First-principles data

When GdNiGa4 in Cmcm is calculated with r²SCAN, the elongation of the Wulff polyhedron is 1.05, the ECS flatness is 1.023, the average surface energy γ_avg of the Wulff particle is 1.16 J m-2, the formation energy of a 5-nanometer particle is -0.400 eV/atom and the Wulff crystal sphericity is 0.94.

We ran r²SCAN on interstitial Ne in IrPt2 in P-3m1 and found that its excess volume of the cell with one added Ne atom over the pristine cell is 23.7 Å³ and its ΔM_tot of the cell on adding one Ne atom is 0.00 μB.